First-principles data

We ran HSE06 hybrid DFT on the neutral boron interstitial in LaTiGe₃ (P6₃/mmc) (periodic cell with 30 atoms) and found that its DOS within ~0.4 eV of EF is 0.302 states/eV per atom. When a substitutional zirconium impurity at the tantalum site in Ta₂Co (I4/mcm) (1 out of 16) is calculated with r2SCAN meta-GGA, the DOS within ~0.4 eV of EF is 0.888 states/eV per atom. We ran HSE06 hybrid DFT on a neutral calcium-site vacancy (7-fold site) in Ca₅Al₄ (C2/m) (periodic cell with 36 atoms) and found that its DOS within ~0.4 eV of EF is 0.571 states/eV per atom. We ran GGA-PBEsol on a neutral cadmium-site vacancy in Zr₅CdPb₃ (P6₃/mcm) (periodic cell with 36 atoms) and found that its DOS within ~0.4 eV of EF is 0.779 states/eV per atom. We ran rev-vdW-DF2 on ScZr₄N₄ (I4/m) and found that its DOS within ~0.4 eV of EF is 0.369 states/eV per atom. When a neutral gold-site vacancy in ZrAuGaSn (Pmmm) (periodic cell with 32 atoms) is calculated with GGA-PBEsol, the DOS within ~0.4 eV of EF is 0.444 states/eV per atom. When HfTaFe₄ (F4̄3m) is calculated with r2SCAN meta-GGA, the DOS within ~0.4 eV of EF is 0.700 states/eV per atom, the electron spin polarization in an energy window around EF is 0.26 % and the largest on-site spin moment is 2.362 μB. We ran HSE06 hybrid DFT on a neutral ruthenium-site vacancy (next to 6 Hf and 2 Zr) in ordered Hf₀.₇₅Zr₀.₂₅Ru (Pmmm) (periodic cell with 32 atoms) and found that its DOS within ~0.4 eV of EF is 0.213 states/eV per atom. We ran r2SCAN meta-GGA on Al substituting for Ge in YPdZnGe2 (I-4m2) (1 in 10) and found that its DOS within ~0.4 eV of EF is 0.219 states/eV per atom. We ran HSE06 hybrid DFT on a substitutional lithium impurity at the germanium site (site 2 of 2) in ScGe₂BiSe₅ (P3m1) (1 out of 8) and found that its DOS within ~0.4 eV of EF is 0.096 states/eV per atom. We ran HSE06 hybrid DFT on neutral scandium on the rhodium site in YScRhNi (F4̄3m) (periodic cell with 32 atoms) and found that its DOS within ~0.4 eV of EF is 0.515 states/eV per atom. We ran r2SCAN meta-GGA on a neutral tungsten-site vacancy in TiVWSi₆ (P2) (periodic cell with 36 atoms) and found that its DOS within ~0.4 eV of EF is 0.333 states/eV per atom. We ran GGA-PBEsol on a substitutional indium impurity at the palladium site in Zr₃PtPd₂Zn₃ (P31m) (1 out of 6) and found that its DOS within ~0.4 eV of EF is 0.666 states/eV per atom. We ran GGA-PBEsol on Co substituting for Ti in TiF3 (Pm-3m) (1 in 8) and found that its DOS within ~0.4 eV of EF is 0.546 states/eV per atom, its electron spin polarization in an energy window around EF is 43.00 %, its M_tot per cell is 7.728 μB and its largest on-site spin moment is 2.404 μB. When a substitutional cobalt atom (14-fold site) in beta-W (1 out of 32) is calculated with GGA-PBEsol, the DOS within ~0.4 eV of EF is 0.513 states/eV per atom, the electron spin polarization in an energy window around EF is -3.81 %, the M_tot per cell is 1.504 μB and the largest on-site spin moment is 1.082 μB. We ran r2SCAN meta-GGA on neutral aluminum on the magnesium site in Mg₃Y₃PdCuAl (P3) (periodic cell with 27 atoms) and found that its DOS within ~0.4 eV of EF is 0.655 states/eV per atom. When a substitutional lead impurity at the gallium site in ZrNi₄Ga (F4̄3m) (1 out of 4) is calculated with DFT-LDA, the DOS within ~0.4 eV of EF is 0.864 states/eV per atom. When IrPt₄NiSi₄ (Pm) is calculated with r2SCAN meta-GGA, the DOS within ~0.4 eV of EF is 0.386 states/eV per atom. When neutral interstitial lead in PtPbAsO₆ (P312) (periodic cell with 27 atoms) is calculated with r2SCAN meta-GGA, the DOS within ~0.4 eV of EF is 0.226 states/eV per atom. When Sn substituting for Ga in Ti4GaGeN2 (P-6m2) (1 in 4) is calculated with DFT-LDA, the DOS within ~0.4 eV of EF is 0.515 states/eV per atom. When SrCa₂Zn₂Si₂ (R3̄m) is calculated with HISS, the DOS within ~0.4 eV of EF is 0.270 states/eV per atom. When Mg₂Co₃CuO₆ (Pm) is calculated with GGA-PBEsol (remark: not the ground state), the DOS within ~0.4 eV of EF is 0.841 states/eV per atom, the electron spin polarization in an energy window around EF is -57.85 % and the largest on-site spin moment is 2.484 μB. We ran r2SCAN meta-GGA on Sn substituting for Si (12-fold site) in Cr2Nb2C3Si (P3m1) (16.7% Sn) and found that its DOS within ~0.4 eV of EF is 0.436 states/eV per atom, its electron spin polarization in an energy window around EF is 24.45 %, its M_tot per cell is 25.84 μB and its largest on-site spin moment is 2.193 μB. When YRhGe (Pnma) is calculated with HISS, the DOS within ~0.4 eV of EF is 0.323 states/eV per atom.